DFT results

Task: estimate the SevenNet-0 (machine-learned potential) result for Hf2VC3 (I4/mmm).
Answer: B$_{0}$ 266 GPa

Task: estimate the PET-MAD-S 1.6 (machine-learned potential) result for a neutral Se vacancy (site 5 of 8) in ZrSn4S2Se8 (P1) (30-atom cell, from the pure elements) (remark: doubtful: it includes the strain energy of another functional's geometry).
Answer: formation enthalpy 2.3 eV

Q: What does DFT-r2SCAN give for a neutral H interstitial in Sc2HfS4 (Cmmm) (28-atom cell, from the pure elements)?
A: The formation enthalpy is 0.7 eV.

Q: What does DFT (LDA) give for Bi$_{2}$Sb$_{2}$S$_{3}$Te$_{3}$ (Pm) (remark: doubtful: the gap is so narrow that the bands may be inverted)?
A: The effective mass of electrons is 0.15 m_0.

Task: estimate the DFT-HSE06 result for Ba2Ru2AsP (Imma).
Answer: calculated band gap 0.0 eV

Q: What does DFT-PBEsol give for a neutral molybdenum vacancy in Ti$_{3}$MoC$_{4}$ (R$\bar{3}$m) (32-atom cell, from the pure elements)?
A: The formation enthalpy is 5.2 eV.

Task: estimate the DFT-HSE06 result for chromium on the copper site in AgCu$_{2}$BiF$_{8}$ (I422) (1 in 4).
Answer: calculated HOMO-LUMO gap 1.831 eV, total spin magnetic moment of the cell 7 μ_B and maximum spin magnetic moment on a single atom 3.268 μ_B

Q: What does rVV10 give for an ultrathin sheet of RhGaSe$_{3}$ (P2$_{1}$/m) (1 layer)?
A: The ΔH$_{f}$ is -0.3 eV/atom.

Q: What does DFT-HSE06 give for a sheet of CoTeMoO6 (P21212) (2 layers) (remark: not the ground state)?
A: The magnetic moment per atom is 0.3 μB per atom.

Task: estimate the DFT-HSE06 result for the (101) surface of SrAl2Te4 (P4/nbm) (7.7 Å film).
Answer: calculated smallest valence-to-conduction band gap at the same k-point 2.592 eV

Task: estimate the vdW-DF-cx result for the AlBN$_{2}$ (11$\bar{2}$0) surface (R3m) (8.5 Å film).
Answer: electron affinity 2.7 eV

Q: What does DFT-HSE06 give for arsenic on the antimony site in Au$_{3}$Sb$_{2}$ (R$\bar{3}$m) (1 in 14)?
A: The substitution energy E$_{sub}$ is 0.4 eV.

Task: estimate the DFT-HSE06 result for YBi3C6N12 (R3).
Answer: calculated band gap 3.2 eV

Q: What does BLYP give for the zircon-type ScVO$_{4}$ (110) surface (I4$_{1}$/amd) (9.6 Å film)?
A: The electron affinity is 4.7 eV.

Q: What does DFT-PBEsol give for a neutral sulfur antisite on the gold site in V$_{4}$AuC$_{2}$S (P$\bar{6}$m2) (32-atom cell)?
A: The density of states within about 0.4 eV of the Fermi energy is 0.651 states/eV per atom.

Task: estimate the DFT-PBEsol result for Sc$_{2}$SbSe (Pmmn).
Answer: V/N 23 A^3/atom

Task: estimate the DFT-r2SCAN result for the neutral platinum self-interstitial in LaPtAlO$_{6}$ (P312) (27-atom cell, from the pure elements).
Answer: formation enthalpy -2.5 eV

Task: estimate the DFT-r2SCAN result for the (100) surface of Ba2Sr6Ca (C2/m) (18.7 Å film).
Answer: density of states within about 0.2 eV of the Fermi energy 1.448 states/eV per atom

Task: estimate the DFT-PBEsol result for aluminum on the silicon site (site 5 of 5) in Sn$_{5}$Ge$_{2}$Si$_{5}$ (P3m1) (1 in 15).
Answer: substitution energy E$_{sub}$ -0.3 eV

Q: What does DFT-r2SCAN give for tin on the cobalt site in CoPt$_{3}$ (Pm$\bar{3}$m) (1 in 8)?
A: The unit-cell parameter a is 3.891 Å, the ⟨d⟩ from the doped site to its 12 NNs is 2.801 Å and the change in average atomic volume is 1.637 %.

Q: What does AM05 give for Au$_{6}$Ag$_{5}$In (Immm)?
A: The density of states within about 0.4 eV of the Fermi energy is 0.277 states/eV per atom.

Task: estimate the DFT-r2SCAN result for Pt$_{3}$Cu$_{2}$ (P$\bar{3}$m1).
Answer: unit-cell parameter a 2.717 Å, unit cell dimension c 10.95 Å, crystal density 16.90 g/cm3, average nearest-neighbor distance 2.636 Å and shortest interatomic distance 2.635 Å

Q: What does DFT-HSE06 give for a slab cut parallel to the (110) plane of La$_{2}$AuGe (about 10 Å thick (on the ordered crystal's own axes), with Y for the outermost La)?
A: The work function φ is 3.4 eV.

Task: estimate the DFT-r2SCAN result for Y8C2Se3S (C2/m).
Answer: ΔH$_{f}$ -1.4 eV/atom

Q: What does DFT-HSE06 give for the (100) surface of NaBGeO4 (I-4) (12.1 Å film)?
A: The calculated smallest valence-to-conduction band gap at the same k-point is 3.994 eV.

Q: What does r2SCAN+D3(BJ) give for the (111) surface of Cu2P (Fm-3m) (15.6 Å film)?
A: The density of states within about 0.2 eV of the Fermi energy is 0.420 states/eV per atom.

Q: What does DFT-r2SCAN give for B3N2As (I-4m2)?
A: The unit-cell parameter a is 2.846 Å, the unit cell dimension c is 12.15 Å, the crystal density is 4.571 g/cm3, the average nearest-neighbor distance is 1.707 Å and the shortest interatomic distance is 1.657 Å.

Task: estimate the BEEF-vdW result for the BaGa (11$\bar{2}$0) surface (P6$_{3}$/mmc) (16.8 Å film) (remark: doubtful).
Answer: density of states within about 0.2 eV of the Fermi energy 1.107 states/eV per atom

Task: estimate the r2SCAN+D4 result for a neutral N vacancy (site 3 of 4) in In3AlN4 (Pmn21) (32-atom cell, from the pure elements).
Answer: formation enthalpy 1.9 eV

Task: estimate the PET-OMat-S (machine-learned potential) result for Hf$_{2}$AlB$_{6}$ (P6/mmm) (remark: without LO-TO splitting).
Answer: top zone-centre optical mode 865 cm⁻¹

Task: estimate the DFT-HSE06 result for chromium on the niobium site in A15 Nb$_{3}$Pt (1 in 24).
Answer: substitution energy E$_{sub}$ 0.6 eV

Q: What does HISS give for the (100) surface of CdHgS2 (P-4m2) (10.4 Å film) (remark: doubtful: it includes the strain energy of another functional's geometry)?
A: The surface energy γ is 0.4 J/m^2.